r2SCAN+rVV10 run on SiMe3(NMe2) adsorbed on amorphous HfO2 with 6.7 F per nm², molecular adsorption, coverage 0.84 nm⁻² (remark: one small patch, and a learned potential made the glass; the surface is metastable, as it has a lower form) finished: surface deformation energy = 0.33 eV, deformation energy of the adsorbate = 0.27 eV, interaction term of the adsorption energy, with adsorbate and surface in their deformed geometries = -2.16 eV, nonlocal vdW term of the adsorption energy = -0.65 eV
r2SCAN+rVV10 run on iPrOH adsorbed on bare TiN(111), ending in Ti, molecular adsorption, coverage 1.08 nm⁻² (remark: the slab's magnetism is unchecked; the slab's magnetism is probably much exaggerated; at best metastable, as a reacted form is lower in r2SCAN+rVV10) finished: surface deformation energy = 0.04 eV, deformation energy of the adsorbate = 0.11 eV, interaction term of the adsorption energy, with adsorbate and surface in their deformed geometries = -1.42 eV, nonlocal vdW term of the adsorption energy = -0.36 eV
r2SCAN+rVV10 run on AlCl3 adsorbed on 4H-SiC(0001), with one OH on each top Si atom, coverage 1.02 per nm², intact (remark: an idealized termination) finished: surface deformation energy = 1.40 eV, deformation energy of the adsorbate = 2.21 eV, interaction term of the adsorption energy, with adsorbate and surface in their deformed geometries = -5.38 eV, nonlocal vdW term of the adsorption energy = -0.43 eV, change in zero-point energy upon adsorption = 0.03 eV, ω_max of the adsorbate (harmonic) = 433 cm-1
r2SCAN+rVV10 run on Ti(NMe2)4 adsorbed on Si(100)-(2×1), with one F on each dimer atom, molecular adsorption, coverage 0.85 nm⁻² (remark: partly dissociated, with a bond stretched by over 18%; at best metastable, as a reacted form is lower in r2SCAN+rVV10) finished: surface deformation energy = 2.27 eV, deformation energy of the adsorbate = 1.46 eV, interaction term of the adsorption energy, with adsorbate and surface in their deformed geometries = -5.04 eV, nonlocal vdW term of the adsorption energy = -0.79 eV
r2SCAN+rVV10 run on CH4 adsorbed on Si0.5Ge0.5(100), with OH on each dimer's Si and H on its Ge, on alternate sides of the row, coverage 0.82 per nm², intact (remark: one random arrangement of the alloy) finished: surface deformation energy = 0.02 eV, deformation energy of the adsorbate = 0.00 eV, interaction term of the adsorption energy, with adsorbate and surface in their deformed geometries = -0.19 eV, nonlocal vdW term of the adsorption energy = -0.10 eV, change in zero-point energy upon adsorption = 0.04 eV, ω_max of the adsorbate (harmonic) = 3158 cm-1
r2SCAN+rVV10 run on tBuOH adsorbed on bare W(110), molecular adsorption, coverage 0.88 nm⁻² finished: surface deformation energy = 0.11 eV, deformation energy of the adsorbate = 0.10 eV, interaction term of the adsorption energy, with adsorbate and surface in their deformed geometries = -1.42 eV, nonlocal vdW term of the adsorption energy = -0.43 eV
r2SCAN+rVV10 run on dicobalt hexacarbonyl tert-butylacetylene adsorbed on bare MgO(100), molecular adsorption, coverage 0.71 nm⁻² finished: surface deformation energy = 0.05 eV, deformation energy of the adsorbate = 0.05 eV, interaction term of the adsorption energy, with adsorbate and surface in their deformed geometries = -1.11 eV, nonlocal vdW term of the adsorption energy = -0.65 eV
r2SCAN+rVV10 run on NH3 on (2×2)-reconstructed InP(100) with one H per surface P dimer, molecular adsorption, coverage 0.72 nm⁻² finished: surface deformation energy = 0.12 eV, deformation energy of the adsorbate = 0.00 eV, interaction term of the adsorption energy, with adsorbate and surface in their deformed geometries = -0.63 eV, nonlocal vdW term of the adsorption energy = -0.13 eV, change in zero-point energy upon adsorption = 0.08 eV, ω_max of the adsorbate (harmonic) = 3565 cm-1